DFT results

PBE+D3(BJ) gives a nanosheet of 4H-CdI2 (P63mc) (2 layers) a cleavage energy of 0.2 J m-2. PBE+D3(BJ) predicts that a sheet of Zn2PBr (R3m) (2 layers) has a cleavage energy of 0.3 J m-2.